Calculated properties

According to LAK on r2SCAN geometries, an In atom (with a share of the trapped electrons; neighbours O at 2.15, 2.19, 2.22 and 2.33 Å; nearest metal Ga at 2.68 Å; 4.92 Å from the defect) at an O vacancy holding one H (charge -1; as H on metal; the missing O was bonded to 1 In, 2 Ga and 1 Zn; nearest metals Zn at 1.9 Å, Ga at 1.9 Å, In at 2.5 Å, Ga at 2.9 Å and Ga at 3.1 Å) in InGaZnO4 (amorphous) (remark: such values missed their lab check, which had only other elements; a learned potential made the glass; it may ionize in a larger cell; metals trap two of the electrons, and in HSE06 such forms are almost never as stable as charge +1; includes a lasting rearrangement of the glass) has a ¹¹⁵In NQCC (C_Q) of 172 MHz and an EFG tensor asymmetry of 0.64. According to r2SCAN, an In atom (bonded to 6 O; to 5 O without the defect; 3.14 Å from the defect) at an O vacancy (charge +2; the missing O was bonded to 4 In; nearest metals In at 2.2 Å, In at 2.6 Å, In at 2.7 Å, In at 3.1 Å and In at 3.6 Å) in a-InGaZnO (In:Ga:Zn = 3:1:1) (remark: such values missed their lab check, which had only other elements; a learned potential made the glass) has a ¹¹⁵In NQCC (C_Q) of -289 MHz and an EFG tensor asymmetry of 0.49. According to LAK on r2SCAN geometries, an In atom (bonded to 5 O; 3.96 Å from the defect) at interstitial H (charge -1; as a hydroxyl; nearest metals In at 2.5 Å, In at 2.7 Å, In at 2.8 Å, In at 3.2 Å and In at 3.3 Å) in a-InGaZnO (In:Ga:Zn = 4:1:1) (remark: such values missed their lab check, which had only other elements; a learned potential made the glass; metals trap two of the electrons, and in HSE06 such forms are almost never as stable as charge +1; includes a lasting rearrangement of the glass) has a ¹¹⁵In NQCC (C_Q) of -307 MHz. At the HSE06 on r2SCAN geometries level, an In atom (bonded to 5 O and 1 H; to 6 O without the defect; 2.19 Å from the defect) at an O vacancy holding two H (charge +2; as one H on metal and a hydroxyl; the missing O was bonded to 2 In and 2 Ga; nearest metals Ga at 1.9 Å, In at 2.2 Å, In at 2.3 Å, Ga at 3.3 Å and Ga at 3.5 Å) in a-In-Ga-O (cation ratio In:Ga = 2:1) (remark: such values missed their lab check, which had only other elements; a learned potential made the glass) shows a ¹¹⁵In NQCC (C_Q) of 312 MHz. At the HSE06 on r2SCAN geometries level, an In atom (bonded to 5 O; 3.69 Å from the defect) at an O vacancy (charge 0; the missing O was bonded to 3 In and 1 Ga; nearest metals Ga at 1.7 Å, In at 1.9 Å, In at 2.4 Å, In at 2.9 Å and In at 3.5 Å) in amorphous In-Ga-Zn oxide (In:Ga:Zn = 10:1:1) (remark: such values missed their lab check, which had only other elements; a learned potential made the glass) shows a ¹¹⁵In NQCC (C_Q) of 170 MHz. According to r2SCAN, an In atom (bonded to 6 O at 2.01 to 2.56 Å) in amorphous In-Ga oxide (In:Ga = 1:1) (defect-free, quenched sample 7) (remark: such values missed their lab check, which had only other elements; a learned potential made the glass) has a ¹¹⁵In NQCC (C_Q) of -500 MHz and an EFG tensor asymmetry of 0.11. According to r2SCAN, an In atom (bonded to 5 O; to 6 O without the defect; 2.71 Å from the defect) at an O vacancy with one H 2.8 Å away (charge -1; as H on metal; the missing O was bonded to 3 In; the metals nearest to the vacant site are In at 1.4 Å, Zn at 2.0 Å, Zn at 2.4 Å, In at 2.5 Å and Zn at 3.2 Å) in a-In-Zn-O (cation ratio In:Zn = 2:1) (remark: such values missed their lab check, which had only other elements; a learned potential made the glass; the structure isn't a minimum in HSE06; it may ionize in a larger cell; metals trap two of the electrons, and in HSE06 such forms are almost never as stable as charge +1; the sign means little, as η is near 1) has a ¹¹⁵In NQCC (C_Q) of -231 MHz and an EFG tensor asymmetry of 0.98. At the HSE06 on r2SCAN geometries level, an In atom (bonded to 5 O; 2.28 Å from the defect) at an O vacancy (charge +2; the missing O was bonded to 3 In and 1 Zn; nearest metals In at 2.3 Å, In at 2.3 Å, In at 2.4 Å, Zn at 2.8 Å and Zn at 3.3 Å) in a-InGaZnO (In:Ga:Zn = 2:1:3) (remark: such values missed their lab check, which had only other elements; a learned potential made the glass) shows a ¹¹⁵In NQCC (C_Q) of 310 MHz. At the LAK on r2SCAN geometries level, an In atom (neighbours O at 2.15, 2.18, 2.20, 2.23 and 2.27 Å; H at 1.96 Å; nearest metal Zn at 3.01 Å; 1.96 Å from the defect) at an O vacancy holding one H (charge +1; as H on metal; the missing O was bonded to 3 In; nearest metals In at 2.1 Å, In at 2.3 Å, In at 2.5 Å, Zn at 3.4 Å and In at 3.5 Å) in a-InGaZnO (In:Ga:Zn = 5:1:6) (remark: such values missed their lab check, which had only other elements; a learned potential made the glass) shows a ¹¹⁵In NQCC (C_Q) of 138 MHz and an EFG tensor asymmetry of 0.18. At the HSE06 on r2SCAN geometries level, an In atom (bonded to 5 O; 3.99 Å from the defect) (the lower in coupling of 2 such) at an O vacancy with one H 2.2 Å away (charge -1; as H on metal; the missing O was bonded to 1 In, 1 Ga and 2 Zn; the metals nearest to the vacant site are Zn at 1.4 Å, Ga at 1.5 Å, Zn at 2.0 Å, In at 2.4 Å and Zn at 3.4 Å) in amorphous In-Ga-Zn oxide (In:Ga:Zn = 4:2:3) (remark: such values missed their lab check, which had only other elements; a learned potential made the glass; it may ionize in a larger cell; metals trap two of the electrons, and in HSE06 such forms are almost never as stable as charge +1) shows a ¹¹⁵In NQCC (C_Q) of -178 MHz. According to LAK on r2SCAN geometries, an In atom (bonded to 6 O; 3.96 Å from the defect) at interstitial H (charge -1; as a hydroxyl; nearest metals Ga at 2.3 Å, In at 2.3 Å, In at 2.6 Å, In at 2.9 Å and Ga at 2.9 Å) in a-InGaZnO (In:Ga:Zn = 3:2:1) (remark: such values missed their lab check, which had only other elements; a learned potential made the glass; it may ionize in a larger cell; metals trap two of the electrons, and in HSE06 such forms are almost never as stable as charge +1) has a ¹¹⁵In NQCC (C_Q) of 213 MHz. At the LAK on r2SCAN geometries level, an In atom (bonded to 6 O; 3.99 Å from the defect) at an O vacancy holding one H (charge +1; as H on metal; the missing O was bonded to 3 In and 1 Zn; nearest metals In at 2.0 Å, In at 2.3 Å, Zn at 2.6 Å, In at 2.7 Å and In at 3.6 Å) in a-In-Zn-O (cation ratio In:Zn = 1:3) (remark: such values missed their lab check, which had only other elements; a learned potential made the glass) shows a ¹¹⁵In NQCC (C_Q) of -194 MHz.